HSE06 on r²SCAN+rVV10 geometries gives barium-doped Hf0.5Zr0.5O2, monoclinic P21/c polymorph, 3.12% cation-site substitution, 1.56% of O sites vacant as compensation (in-plane lattice fixed to the polar phase's (001) plane at -2% biaxial strain, most stable orientation of this phase, one Zr16Hf15BaO63 special quasirandom structure) (remark: not checked against measurements) a HOMO energy relative to the polar Pca2_1 film, anion-aligned of -0.02 eV and a conduction band minimum relative to that of the polar Pca21 film (aligned at the anions) of -0.14 eV.
HSE06 on r²SCAN+rVV10 geometries gives monoclinic (P21/c) HfO2 with Y on 6.25% of the cation sites and compensating vacancies on 1.56% of the O sites (clamped to the polar phase's (111) plane at +2% biaxial strain, in its own lowest orientation, one quasi-random Hf30Y2O63 cell) (remark: not checked against measurements) a HOMO energy relative to the polar Pca2_1 film, anion-aligned of -0.18 eV and a conduction band minimum relative to that of the polar Pca21 film (aligned at the anions) of -0.09 eV.
HSE06 on r²SCAN+rVV10 geometries predicts that P42/nmc-phase ZrO2 whose cation sites are 6.25% Mg and whose O sites are 3.12% vacant, the vacancies compensating the dopant (in-plane lattice fixed to the polar phase's (111) plane at 0% biaxial strain, most stable orientation of this phase, one Zr30Mg2O62 special quasirandom structure) (remark: not checked against measurements) has a HOMO energy relative to the polar Pca2_1 film, anion-aligned of -0.20 eV and a conduction band minimum relative to that of the polar Pca21 film (aligned at the anions) of 0.14 eV.
HSE06 on r²SCAN+rVV10 geometries gives yttrium-doped ZrO2, monoclinic P21/c polymorph, 12.5% cation-site substitution, 3.12% of O sites vacant as compensation (in-plane lattice fixed to the polar phase's (001) plane at -2% biaxial strain, most stable orientation of this phase, one Zr28Y4O62 special quasirandom structure) (remark: not checked against measurements; a more distorted form of the stress-free polar phase is lower) a HOMO energy relative to the polar Pca2_1 film, anion-aligned of -0.16 eV and a conduction band minimum relative to that of the polar Pca21 film (aligned at the anions) of -0.04 eV.
HSE06 on r²SCAN+rVV10 geometries gives polar orthorhombic (Pca21) Hf0.5Zr0.5O2 (clamped to the polar phase's (101) plane at -2% biaxial strain, in its own lowest orientation, one quasi-random Hf16Zr16O64 cell) (remark: not checked against measurements) a HOMO energy relative to the polar Pca2_1 film, anion-aligned of 0.00 eV and a conduction band minimum relative to that of the polar Pca21 film (aligned at the anions) of 0.00 eV.
HSE06 on r²SCAN+rVV10 geometries predicts that P42/nmc-phase HfO2 whose cation sites are 6.25% La and whose O sites are 1.56% vacant, the vacancies compensating the dopant (in-plane lattice fixed to the polar phase's (001) plane at -1% biaxial strain, most stable orientation of this phase, one Hf30La2O63 special quasirandom structure) (remark: not checked against measurements; the tetragonal cell is distorted, and is tetragonal only on average) has a HOMO energy relative to the polar Pca2_1 film, anion-aligned of 0.07 eV and a conduction band minimum relative to that of the polar Pca21 film (aligned at the anions) of 0.80 eV.
HSE06 on r²SCAN+rVV10 geometries gives antipolar orthorhombic (Pbca) Hf0.5Zr0.5O2 with Y on 12.5% of the cation sites and compensating vacancies on 3.12% of the O sites (clamped to the polar phase's (001) plane at 0% biaxial strain, in its own lowest orientation, one quasi-random Hf14Zr14Y4O62 cell) (remark: not checked against measurements) a HOMO energy relative to the polar Pca2_1 film, anion-aligned of -0.07 eV and a conduction band minimum relative to that of the polar Pca21 film (aligned at the anions) of -0.07 eV.
HSE06 on r²SCAN+rVV10 geometries predicts that ZrO2:La (Pca2₁, 6.25% cation-site substitution, 1.56% of O sites vacant for charge balance) (in-plane lattice fixed to the polar phase's (001) plane at +1% biaxial strain, most stable orientation of this phase, one Zr30La2O63 special quasirandom structure) (remark: not checked against measurements) has a HOMO energy relative to the polar Pca2_1 film, anion-aligned of -0.01 eV and a conduction band minimum relative to that of the polar Pca21 film (aligned at the anions) of 0.04 eV.